Relaxed structures from a DFT study of an O vacancy holding one H in amorphous In-Si oxide (In:Si = 14:1)

They can include metastable forms and reference structures, such as a clean host or a free molecule. Learned potentials proposed many of the starting structures, and made any amorphous part.

A periodic cell (HIn56O91Si4, charge +1), relaxed in HSE06:
152
Lattice="12.5708 0 0 0 12.5708 0 0 0 12.5708" pbc="T T T"
O 11.075 7.839 0.11
O 8.395 9.602 0.055
In 8.568 5.087 0.264
O 1.41 0.384 0.358
O 12.1 10.443 0.39
O 10.988 5.238 0.55
In 5.113 3.372 0.94
O 7.781 1.248 0.965
In 2.668 6.575 1.015
In 7.795 11.716 1.138
In 12.075 1.251 1.218
Si 10.887 6.709 1.249
H 9.607 11.692 1.192
O 4.158 10.44 1.297
In 3.155 12.276 1.254
O 6.331 7.386 1.399
O 4.534 5.431 1.472
O 3.281 2.4 1.568
O 1.534 4.982 1.605
O 9.29 6.751 1.666
O 2.103 8.429 1.727
In 8.16 8.565 1.896
O 8.48 4.259 2.12
Si 5.494 6.374 2.392
O 11.918 7.051 2.391
In 11.644 10.365 2.373
O 6.913 10.319 2.541
In 8.106 2.304 2.72
O 0.434 2.355 2.698
O 5.976 2.659 2.671
O 9.845 9.511 2.727
O 11.963 12.375 2.823
In 4.926 9.418 2.866
O 10.163 1.945 3.015
In 2.184 3.566 2.976
O 4.486 7.373 3.192
O 2.833 12.476 3.246
Si 1.879 8.706 3.29
O 6.374 5.588 3.494
O 0.505 9.51 3.636
In 8.562 5.606 3.704
O 8.199 0.136 3.91
In 11.479 3.296 3.91
O 8.133 7.726 3.936
O 3.083 9.611 3.905
In 0.884 0.658 4.1
O 3.709 4.49 4.098
O 1.797 7.278 4.121
In 12.463 6.344 4.177
In 5.649 3.763 4.449
O 10.554 5.115 4.432
In 10.348 0.258 4.467
O 0.716 4.463 4.483
In 7.252 10.919 4.572
In 3.904 0.747 4.729
In 9.917 8.928 4.697
O 2.314 2.115 4.78
O 7.765 3.199 4.832
In 3.503 6.394 4.942
O 5.602 9.582 4.88
O 10.964 10.795 4.922
O 11.863 1.714 5.22
O 11.354 7.623 5.399
O 5.347 1.887 5.503
In 7.544 1.238 5.708
In 6.89 7.781 5.689
In 0.22 10.066 5.739
O 8.32 9.646 5.805
O 1.006 12.014 5.781
O 8.216 5.945 5.914
In 3.75 9.921 5.898
In 1.911 3.661 6.13
O 6.552 12.042 6.138
O 4.96 7.147 6.227
O 9.527 0.989 6.331
O 3.697 12.058 6.368
In 10.299 6.078 6.494
O 1.968 9.118 6.474
O 5.742 4.291 6.635
O 2.916 5.349 6.643
In 7.857 4.054 6.89
In 11.06 2.145 7.184
O 0.178 3.589 7.325
O 9.953 4.08 7.355
In 1.899 0.354 7.459
O 2.855 2.303 7.593
In 5.103 2.4 7.601
O 7.276 2.033 7.682
O 9.647 7.827 7.654
O 6.956 8.282 7.738
O 12.205 9.663 7.747
In 4.606 5.718 7.828
In 5.362 11.762 7.804
O 11.984 6.056 7.864
In 8.563 9.816 7.905
O 4.291 9.982 7.981
O 12.456 0.879 8.154
O 9.757 11.477 8.256
Si 0.131 4.738 8.475
In 1.93 9.241 8.541
In 11.782 11.484 8.591
In 11.386 7.938 8.846
O 1.729 11.354 8.829
In 8.501 0.518 8.877
O 3.384 7.466 8.897
O 7.098 11.341 8.901
O 4.775 0.773 8.972
O 7.837 4.733 8.964
O 1.659 5.007 8.953
In 5.255 8.46 8.954
O 4.73 3.901 9.141
In 8.041 6.906 9.095
O 10.133 1.973 9.339
In 2.76 3.27 9.572
In 9.852 4.277 9.609
O 5.893 6.51 9.576
O 0.75 7.94 9.703
O 11.951 4.076 9.794
O 10.015 6.482 9.944
O 8.314 8.944 9.852
O 1.728 1.609 10.334
In 6.551 3.728 10.334
O 7.151 1.709 10.447
In 12.051 1.757 10.407
In 2.276 6.514 10.381
O 11.071 9.431 10.522
O 12.202 12.146 10.526
O 5.591 9.153 10.908
In 7.335 10.479 10.894
In 1.721 11.966 10.887
O 8.901 12.101 10.938
In 5.35 0.623 11.024
O 1.996 9.84 11.218
O 8.958 3.646 11.408
O 2.361 4.382 11.396
In 9.5 8.167 11.403
O 7.944 6.724 11.643
O 4.492 2.379 11.723
In 10.668 11.346 11.747
O 3.673 12.004 11.712
In 8.822 1.575 11.797
In 5.86 6.799 11.785
In 0.223 8.778 11.756
O 3.827 7.352 11.969
In 3.902 9.674 11.984
O 1.071 6.774 12.082
O 10.784 0.978 12.23
O 6.327 4.631 12.186
O 6.352 11.762 12.18
In 2.291 2.356 12.315
O 0.159 2.754 12.293
In 0.336 4.799 12.43

A periodic cell (HIn56O91Si4, charge +1), relaxed in r2SCAN:
152
Lattice="12.5708 0 0 0 12.5708 0 0 0 12.5708" pbc="T T T"
In 8.8 5.038 0.033
O 8.022 7.101 0.088
O 10.477 0.476 0.165
O 11.158 7.895 0.231
O 1.378 0.426 0.312
O 12.236 10.462 0.284
O 10.99 5.279 0.518
In 5.239 3.474 0.8
In 2.602 6.633 1.098
In 12.056 1.171 1.172
O 4.975 5.612 1.213
O 4.357 10.596 1.215
In 3.23 12.459 1.198
O 1.845 4.721 1.304
Si 11.129 6.702 1.329
O 7.86 0.897 1.399
O 3.454 2.198 1.375
In 6.786 11.615 1.502
O 2.064 8.57 1.693
O 6.145 7.927 1.803
In 8.352 8.579 1.759
O 8.554 4.488 2.04
O 12.467 6.702 2.194
O 9.805 6.961 2.213
In 11.698 10.385 2.24
O 6.098 2.814 2.522
Si 5.477 6.545 2.466
O 0.481 2.313 2.586
In 8.211 2.561 2.651
O 9.798 9.822 2.723
In 2.293 3.391 2.867
In 4.844 9.494 2.871
O 11.965 12.346 2.893
H 8.406 0.061 3.049
O 4.093 7.225 3
O 10.173 1.972 3.089
O 2.712 12.336 3.147
Si 1.837 8.747 3.286
O 5.617 11.723 3.401
O 6.352 5.827 3.624
O 0.444 9.529 3.62
O 3.833 4.493 3.712
In 8.666 5.788 3.655
In 11.564 3.315 3.832
O 8.152 7.888 3.912
In 1.008 0.616 4.043
O 3.06 9.573 3.98
O 8.443 12.452 4.014
In 12.405 6.367 4.2
O 1.69 7.347 4.154
O 0.796 4.462 4.32
In 5.666 3.747 4.353
In 4.17 0.323 4.52
O 10.617 5.118 4.493
In 10.563 0.231 4.552
O 2.519 2.025 4.626
In 3.343 6.233 4.748
In 9.867 9.056 4.675
In 7.105 10.858 4.71
O 7.783 3.19 4.764
O 5.658 9.324 4.838
O 12.061 1.806 5.22
O 10.971 10.794 5.159
O 5.385 1.797 5.36
O 11.296 7.689 5.417
In 6.838 7.656 5.639
In 7.573 1.243 5.671
In 0.277 10.036 5.752
O 0.99 12.007 5.771
O 8.227 5.968 5.862
O 8.255 9.565 5.924
In 1.747 3.438 5.985
In 3.849 9.416 6.006
O 4.7 7.215 6.077
O 9.586 1.066 6.237
O 3.776 11.793 6.298
O 6.737 12.032 6.334
O 2.799 5.144 6.397
O 5.707 4.335 6.475
In 10.289 6.098 6.526
O 1.937 9.026 6.601
In 7.831 4.064 6.833
In 11.061 2.237 7.119
O 0.1 3.694 7.266
In 2.018 0.282 7.364
In 5.062 2.37 7.406
O 9.912 4.13 7.372
O 2.81 2.263 7.476
O 7.253 2.059 7.619
In 4.39 5.681 7.599
O 6.864 8.022 7.752
O 12.269 9.824 7.799
In 5.299 11.634 7.809
O 11.947 6.141 7.93
O 9.671 7.686 7.912
In 8.453 9.756 7.996
O 12.517 0.969 8.092
O 4.264 9.785 8.153
O 9.648 11.473 8.181
Si 0.115 4.801 8.461
In 11.664 11.659 8.489
In 11.576 8.098 8.728
In 2.033 9.412 8.658
O 4.715 0.781 8.82
O 1.665 5.05 8.848
In 8.408 0.527 8.879
O 4.654 3.941 8.92
O 7.752 4.599 8.923
O 3.63 7.15 8.915
O 1.809 11.477 8.873
O 6.995 11.217 8.973
In 8.035 6.76 9.11
O 10.172 1.93 9.18
In 5.362 8.323 9.214
In 2.726 3.26 9.417
In 9.726 4.013 9.666
O 0.918 7.932 9.655
O 11.931 4.121 9.773
O 8.236 8.837 9.932
O 6.139 6.514 10.058
In 12.111 1.815 10.207
O 1.755 1.633 10.297
In 6.326 3.72 10.26
O 7.156 1.717 10.416
In 2.368 6.447 10.399
O 9.503 6.059 10.535
O 11.122 9.255 10.483
O 12.079 12.219 10.498
O 8.916 12.126 10.775
In 5.265 0.696 10.858
In 1.636 12.008 10.924
In 7.406 10.528 11.004
O 5.664 9.208 11.104
O 2.03 9.863 11.112
O 2.293 4.333 11.24
In 9.55 8.085 11.427
O 4.636 2.63 11.486
O 9.274 3.264 11.603
In 0.297 8.734 11.745
In 10.584 11.194 11.721
O 3.646 12.124 11.663
In 8.63 1.275 12.03
O 3.793 7.401 12.033
In 3.868 9.657 12.03
O 6.667 4.58 12.108
O 1.072 6.73 12.058
In 5.945 6.818 12.103
O 6.402 12.017 12.079
O 0.003 2.679 12.182
In 2.237 2.422 12.254
In 0.301 4.749 12.316
O 8.867 9.863 12.519

A periodic cell (HIn56O91Si4, charge +1), relaxed in HSE06:
152
Lattice="12.5708 0 0 0 12.5708 0 0 0 12.5708" pbc="T T T"
In 8.8 5.05 0.039
O 7.982 7.115 0.086
O 10.507 0.498 0.154
O 11.157 7.852 0.179
O 1.374 0.423 0.311
O 12.195 10.433 0.302
O 11.012 5.259 0.535
In 5.253 3.469 0.798
In 2.626 6.67 1.099
In 12.087 1.175 1.157
O 5.068 5.61 1.211
O 4.244 10.568 1.208
In 3.22 12.45 1.198
O 1.851 4.785 1.344
Si 11.104 6.703 1.314
O 7.88 0.915 1.388
O 3.431 2.237 1.353
In 6.894 11.586 1.496
O 2.02 8.561 1.707
In 8.34 8.607 1.763
O 6.134 7.967 1.891
O 8.538 4.488 2.041
O 9.746 6.948 2.141
O 12.409 6.754 2.219
In 11.73 10.395 2.272
O 6.101 2.824 2.519
Si 5.477 6.557 2.481
O 0.46 2.342 2.578
In 8.204 2.568 2.658
O 9.852 9.774 2.723
In 2.285 3.4 2.858
O 4.036 7.155 2.947
In 4.882 9.558 2.863
O 11.976 12.366 2.89
H 8.389 0.073 3.083
O 10.146 1.985 3.132
O 2.724 12.393 3.148
Si 1.85 8.737 3.3
O 5.604 11.697 3.406
In 8.67 5.801 3.642
O 0.487 9.564 3.646
O 3.829 4.462 3.735
O 6.337 5.844 3.653
In 11.553 3.318 3.843
O 8.185 7.88 3.936
In 1.006 0.646 4.04
O 3.104 9.537 3.97
O 8.437 12.443 4.036
In 12.395 6.368 4.202
O 1.681 7.35 4.18
O 0.776 4.471 4.324
In 5.66 3.729 4.358
In 10.557 0.25 4.549
In 4.177 0.295 4.54
O 10.603 5.118 4.476
O 2.487 2.053 4.623
In 3.334 6.213 4.729
In 9.878 9.067 4.685
In 7.094 10.856 4.724
O 7.755 3.156 4.777
O 5.672 9.308 4.846
O 10.988 10.809 5.137
O 12.038 1.805 5.216
O 5.363 1.789 5.367
O 11.265 7.663 5.412
In 6.845 7.64 5.628
In 7.573 1.23 5.694
In 0.295 10.098 5.751
O 1.007 12.048 5.764
O 8.223 5.948 5.863
O 8.272 9.589 5.926
In 1.746 3.45 5.981
In 3.864 9.363 5.997
O 4.694 7.191 6.054
O 9.587 1.062 6.241
O 3.767 11.809 6.318
O 6.7 12.036 6.324
O 2.796 5.144 6.392
O 5.706 4.312 6.48
In 10.273 6.092 6.526
O 1.938 9.077 6.587
In 7.826 4.054 6.834
In 11.051 2.231 7.125
O 0.092 3.689 7.244
In 2.011 0.293 7.369
In 5.061 2.345 7.411
O 9.903 4.123 7.368
O 2.805 2.262 7.481
O 7.252 2.054 7.626
In 4.397 5.648 7.574
O 6.87 8.009 7.738
O 12.276 9.858 7.798
In 5.286 11.62 7.816
O 11.935 6.136 7.935
O 9.682 7.678 7.923
In 8.442 9.755 7.995
O 12.497 0.954 8.096
O 4.265 9.754 8.119
O 9.631 11.47 8.199
Si 0.089 4.784 8.447
In 11.628 11.667 8.512
In 2.022 9.457 8.629
In 11.594 8.11 8.708
O 4.753 0.769 8.833
In 8.401 0.521 8.904
O 4.658 3.911 8.919
O 7.751 4.595 8.923
O 1.633 5.031 8.856
O 3.672 7.072 8.923
O 1.865 11.5 8.886
O 7.001 11.224 8.959
In 8.043 6.762 9.111
O 10.166 1.923 9.189
In 5.36 8.304 9.195
In 2.72 3.272 9.408
O 0.954 7.964 9.62
In 9.715 4.008 9.669
O 11.9 4.086 9.735
O 8.236 8.846 9.922
O 6.167 6.541 10.058
In 12.113 1.819 10.204
In 6.338 3.681 10.249
O 1.749 1.646 10.279
O 7.176 1.699 10.425
In 2.353 6.441 10.372
O 11.134 9.232 10.468
O 12.088 12.217 10.502
O 9.477 6.055 10.552
O 8.919 12.128 10.797
In 5.285 0.686 10.877
In 1.647 12.014 10.924
O 5.615 9.285 11.017
In 7.399 10.528 10.992
O 2.022 9.883 11.149
O 2.308 4.327 11.246
In 9.538 8.087 11.42
O 4.684 2.622 11.498
O 9.266 3.279 11.604
In 0.289 8.738 11.739
In 10.582 11.199 11.741
O 3.632 12.21 11.679
In 8.662 1.292 12.034
O 1.095 6.739 12.035
O 3.832 7.395 12.048
In 3.866 9.623 12.026
O 6.678 4.56 12.079
In 5.954 6.741 12.09
O 6.391 11.985 12.095
In 2.253 2.398 12.222
O 0.033 2.695 12.173
In 0.343 4.757 12.38
O 8.88 9.859 12.495

A periodic cell (HIn56O91Si4, charge +1), relaxed in r2SCAN:
152
Lattice="12.5708 0 0 0 12.5708 0 0 0 12.5708" pbc="T T T"
In 0.347 4.723 0.031
O 8.668 9.584 0.065
O 6.262 11.851 0.128
O 10.511 0.524 0.164
O 1.367 0.333 0.255
In 8.389 5.192 0.282
O 12.031 10.229 0.434
H 5.5 11.266 0.425
In 5.319 3.135 0.834
O 7.749 1.614 0.95
In 12.112 1.137 1.185
In 2.79 6.513 1.193
O 4.307 10.507 1.201
In 3.141 12.317 1.209
O 6.553 6.869 1.295
O 3.436 2.055 1.401
Si 10.928 6.749 1.408
O 1.807 4.772 1.545
O 4.65 5.024 1.547
O 11.436 5.197 1.458
O 9.296 6.815 1.563
O 2.202 8.549 1.565
In 8.032 8.675 1.919
In 6.751 0.19 2.04
O 8.285 4.42 2.17
Si 5.562 6.112 2.344
In 11.653 10.199 2.451
O 0.576 2.278 2.564
O 11.671 7.628 2.55
O 5.999 2.317 2.699
In 8.321 2.506 2.794
O 4.422 7.192 2.843
In 5.222 9.495 2.839
O 9.625 9.812 2.77
O 11.954 12.284 2.833
O 10.293 2.004 2.92
In 2.402 3.312 2.868
Si 2.035 8.775 3.174
O 2.658 12.273 3.179
O 5.596 11.78 3.443
O 0.738 9.635 3.631
In 11.649 3.405 3.674
O 6.296 5.562 3.694
O 8.182 0.132 3.848
In 8.546 5.644 3.793
O 1.854 7.247 3.834
O 3.34 9.442 3.876
O 8.202 7.701 3.965
In 0.943 0.572 4.079
O 3.725 4.325 4.141
In 12.468 6.443 4.093
In 10.442 0.224 4.339
O 0.784 4.536 4.297
O 10.586 5.168 4.426
In 4.084 0.388 4.523
In 5.67 3.611 4.457
In 9.93 8.922 4.643
O 2.497 1.97 4.654
O 7.806 3.189 4.84
In 3.546 6.34 4.757
In 7.186 10.996 4.812
O 11.048 10.728 4.904
O 11.984 1.792 5.05
O 5.758 9.471 4.99
O 11.43 7.685 5.434
O 5.431 1.689 5.481
In 6.912 7.758 5.728
In 7.614 1.223 5.799
O 8.382 9.624 5.827
In 0.264 9.995 5.776
In 1.979 3.639 5.901
O 0.938 12.008 5.851
O 8.216 5.94 5.999
In 3.867 9.583 5.97
O 9.644 0.988 6.152
O 4.839 7.263 6.151
O 3.776 11.849 6.287
O 2.845 5.412 6.495
In 10.339 6.06 6.48
O 1.974 9.021 6.538
O 5.713 4.296 6.581
O 6.929 11.952 6.643
In 11.143 2.23 6.932
In 7.836 4.064 6.977
O 0.223 3.653 7.114
In 1.985 0.315 7.405
O 2.778 2.315 7.441
O 9.954 4.015 7.378
In 5.033 2.408 7.464
O 7.267 2.061 7.738
O 9.65 7.787 7.676
In 4.467 5.803 7.77
O 12.016 6.071 7.798
O 6.926 8.282 7.777
O 12.144 9.686 7.797
In 8.656 9.706 7.907
In 5.255 11.738 7.871
O 12.337 0.962 8.138
O 4.242 9.912 8.114
Si 0.164 4.724 8.337
O 9.585 11.52 8.314
In 1.963 9.219 8.635
In 11.683 11.541 8.57
O 4.543 0.874 8.829
In 11.421 7.895 8.849
O 1.672 11.366 8.806
O 1.683 4.997 8.853
O 4.626 3.952 9.009
O 3.408 7.422 8.99
In 8.322 0.491 9.077
O 7.83 4.657 9.066
In 5.307 8.49 9.144
In 8.031 6.862 9.15
In 2.71 3.213 9.434
O 11.973 3.978 9.601
O 5.872 6.479 9.569
O 6.522 11.662 9.593
In 9.849 4.217 9.725
O 0.762 7.835 9.749
O 9.974 1.921 9.754
O 10.055 6.427 9.914
O 8.248 9.016 9.883
O 1.729 1.554 10.242
In 12.094 1.789 10.218
In 6.328 3.643 10.257
In 2.262 6.373 10.427
O 7.166 1.729 10.543
O 11.084 9.35 10.539
O 12.1 12.174 10.55
In 5.334 0.527 10.821
In 1.683 11.926 10.86
O 8.81 12.053 11.016
O 1.977 9.775 11.144
O 5.597 9.097 11.171
In 7.357 10.477 11.211
O 2.307 4.262 11.307
In 9.552 8.093 11.4
O 4.608 2.404 11.529
O 7.933 6.734 11.476
O 3.673 12.063 11.649
O 9.351 3.75 11.728
In 8.979 1.619 11.824
In 5.866 6.738 11.766
In 0.233 8.64 11.794
In 10.594 11.195 11.781
O 3.829 7.188 12.038
O 6.394 4.557 12.112
In 2.297 2.301 12.204
O 0.04 2.688 12.205
O 1.159 6.664 12.204
In 3.716 9.382 12.163
O 11.191 7.381 12.507

A periodic cell (HIn56O91Si4, charge +1), relaxed in HSE06:
152
Lattice="12.5708 0 0 0 12.5708 0 0 0 12.5708" pbc="T T T"
In 0.356 4.761 0.007
O 8.589 9.564 0.075
O 6.232 11.894 0.14
O 1.344 0.332 0.259
In 8.434 5.184 0.275
O 11.993 10.275 0.402
H 5.469 11.316 0.416
In 5.18 3.241 0.826
O 8.108 1.314 1.103
In 2.768 6.514 1.134
In 12.104 1.169 1.221
O 11.316 5.195 1.235
O 4.27 10.508 1.197
In 3.104 12.31 1.201
O 6.529 6.932 1.296
O 3.369 2.157 1.402
Si 10.916 6.761 1.355
O 4.587 5.162 1.494
O 1.719 4.856 1.603
O 9.291 6.851 1.563
O 2.211 8.487 1.618
In 8.023 8.709 1.946
In 6.756 0.174 2.07
O 8.432 4.404 2.151
Si 5.556 6.166 2.349
In 11.675 10.201 2.418
O 6.071 2.341 2.543
O 11.742 7.527 2.509
O 0.546 2.282 2.623
In 8.368 2.506 2.786
In 5.217 9.51 2.845
O 9.7 9.747 2.775
O 11.93 12.281 2.824
In 2.339 3.371 2.899
O 10.326 1.967 2.974
O 4.49 7.241 2.962
Si 2.039 8.747 3.214
O 2.651 12.348 3.164
O 5.574 11.809 3.464
O 6.355 5.481 3.588
O 0.716 9.608 3.622
In 8.585 5.672 3.747
In 11.636 3.358 3.792
O 8.182 0.064 3.933
O 1.868 7.262 3.945
O 3.32 9.497 3.868
O 8.2 7.703 3.983
In 0.931 0.594 4.085
O 3.786 4.339 4.055
In 12.482 6.426 4.097
O 0.78 4.519 4.341
In 10.428 0.201 4.386
In 5.695 3.586 4.416
O 10.601 5.142 4.418
In 4.055 0.406 4.539
O 2.474 2.006 4.674
In 9.924 8.941 4.677
O 7.797 3.121 4.812
In 3.57 6.304 4.776
In 7.134 10.979 4.852
O 5.727 9.448 5.018
O 11.04 10.741 4.965
O 11.976 1.753 5.124
O 5.417 1.699 5.447
O 11.396 7.648 5.406
In 6.913 7.734 5.732
In 7.612 1.193 5.806
O 8.357 9.615 5.845
In 0.281 10.02 5.76
O 0.987 12.003 5.823
In 3.847 9.686 5.944
In 1.938 3.606 5.962
O 8.237 5.904 5.964
O 9.638 0.974 6.194
O 4.909 7.141 6.157
O 3.784 11.877 6.296
O 2.886 5.334 6.493
In 10.331 6.053 6.478
O 1.991 9.053 6.516
O 5.734 4.25 6.562
O 6.878 11.954 6.659
In 11.115 2.194 7.015
In 7.836 4.045 6.958
O 0.186 3.624 7.15
In 1.931 0.317 7.428
In 5.033 2.4 7.448
O 9.939 4.005 7.374
O 2.765 2.288 7.476
O 7.265 2.044 7.73
O 9.687 7.807 7.663
In 4.498 5.759 7.759
O 11.985 6.043 7.824
O 6.951 8.19 7.795
O 12.186 9.717 7.784
In 8.631 9.658 7.92
In 5.235 11.746 7.912
O 12.342 0.902 8.138
O 4.32 9.882 8.064
O 9.514 11.489 8.341
Si 0.119 4.692 8.374
In 11.589 11.54 8.495
In 1.974 9.233 8.591
O 4.587 0.902 8.843
In 11.421 7.897 8.843
O 1.883 11.355 8.817
O 1.64 4.974 8.87
O 4.625 3.937 9
O 3.41 7.41 8.961
In 8.292 0.499 9.084
O 7.806 4.643 9.051
In 5.31 8.452 9.134
In 8.017 6.832 9.19
In 2.702 3.212 9.453
O 11.933 3.947 9.632
O 5.863 6.462 9.62
O 6.53 11.704 9.63
O 9.968 1.894 9.662
In 9.828 4.201 9.695
O 0.774 7.887 9.712
O 10.025 6.426 9.904
O 8.21 9.017 9.893
O 1.681 1.569 10.258
In 6.316 3.662 10.279
In 12.018 1.702 10.368
In 2.254 6.387 10.385
O 12.168 12.062 10.438
O 11.054 9.345 10.507
O 7.163 1.749 10.579
In 5.33 0.564 10.839
In 1.72 11.93 10.838
O 5.576 9.127 11.135
O 8.829 12.052 11.067
O 1.973 9.801 11.22
In 7.341 10.493 11.226
O 2.348 4.292 11.315
In 9.517 8.126 11.402
O 4.608 2.439 11.526
O 7.939 6.72 11.495
O 9.279 3.72 11.669
In 10.65 11.24 11.695
O 3.667 12.145 11.674
In 8.957 1.616 11.817
In 5.872 6.737 11.794
In 0.217 8.677 11.752
O 3.837 7.214 12.026
O 6.395 4.563 12.143
O 1.149 6.691 12.14
In 2.259 2.305 12.201
In 3.732 9.374 12.16
O 10.805 0.758 12.32
O 0.111 2.737 12.252
O 11.169 7.499 12.506
